Computed values

hexagonal Ta2W3CN4 in P-6m2, biaxially strained by -2% in the (11-20) plane / r2SCAN meta-GGA / (11-20) out-of-plane strain 1.432 %
As2TaNb3Ge4Sb2 in I4mm / SevenNet-l3i5 (machine-learned potential) / elastic modulus C44 70.61 GPa / ν (Hill average) 0.318 / aggregate compressional wave velocity V_P 5.253 km s⁻¹ / v_t (polycrystal) 2.716 km s⁻¹ / elastic-constant Debye temperature T_D 342.7 K